crystal & symmetry & functional & average imaginary part of the interband relative permittivity (800–2500 nm) \\
\hline
Ru$_2$Pt$_3$ & R$\bar{3}$m, rhombohedral & r²SCAN & 89 \\
Mg$_3$Rh$_4$As & I4/mmm, tetragonal & r²SCAN & 24 \\
TiPd$_2$ & I4/mmm, tetragonal & r²SCAN & 19 \\
ordered TiGa$_{0.5}$Al$_{2.5}$ & Pbam, orthorhombic & r²SCAN & 26 \\
Pt3AlO8 & R-3m & r2SCAN+rVV10 & 3.2 \\
ZrMoN & P4/nmm & r²SCAN & 17 \\
La$_2$Zn$_3$Si$_6$ & Cmcm, orthorhombic & r²SCAN & 18 \\
Ti$_3$TaC$_2$As$_2$ & P3m1, trigonal & r²SCAN & 32 \\
Zr3C & Immm & r²SCAN & 26 \\
Hf$_2$ZnGa & P4/mmm, tetragonal & r²SCAN & 33 \\
ordered CaZr$_{0.5}$Ti$_{0.5}$As$_2$ & P2/m, monoclinic & r²SCAN & 16 \\
ordered BaSn$_{0.5}$Ge$_{0.5}$ & P2$_1$/m, monoclinic & r²SCAN & 9.6 \\
La$_4$SnAsS$_2$ & P2/m, monoclinic & r2SCAN+rVV10 & 8.0 \\
tetragonal AgHf₂NSc & P4/mmm, #123 & r²SCAN & 15 \\
CuAu$_5$ & P4/mmm, tetragonal & r²SCAN & 3.2 \\
Y$_6$SnAs$_3$S$_2$ & C2/m, monoclinic & r²SCAN & 8.3 \\